With MACE-MPA-0 (machine-learned potential), we obtain for Pb3Ti2SnO9 (space group #6) (+1.6% axial strain in the [010] direction) an elastic strain energy of 1.309 meV/atom and a σ (uniaxial, tension positive) of 1.790 GPa.
Calculations on a two-dimensional structure of GeP (isotropic in-plane strain of +2.4%) with PW91 yield an ionization potential of 5.62 eV.